Calculations on B2 MnPd (-3% biaxial strain in the (111) plane) with WC (remark: not the ground state; doubtful) yield a mean Fermi velocity of 4.780 10⁵ m/s.

Calculations on In2AsP (P4/mmm) (+1.5% shear strain between [001] and [110]) with rVV10 (remark: doubtful) yield a mean Fermi velocity of 6.353 10⁵ m/s.